Computed values

monoclinic HfO2 (space group P21/c, monoclinic), Ba_Hf–C_O pair, charge +1, spin 1/2, on the O site with 3 Hf at a mean 2.08 Å, about C1 symmetry, nucleus: Ba with 8 O at 2.37 to 3.33 Å, part of the defect, 3.08 Å from the atom with the most spin by PBEsol on HSE06 geometries (remark: this charge is never the stable one; the isotropic part lacks core polarization) -> isotropic ¹³⁷Ba hyperfine coupling a 13.0 MHz, axial ¹³⁷Ba hyperfine coupling b (A∥ = a + 2b) 6.17 MHz